[SCAN] MgCdZnSe3 [Cm], neutral Se vacancy (V_Se) (next to 2 Cd, 1 Mg and 1 Zn), 36-site supercell, all Δμ = 0 relative to the elemental phases (remark: doubtful: it includes the strain energy of another functional's geometry): defect formation energy = 3.12 eV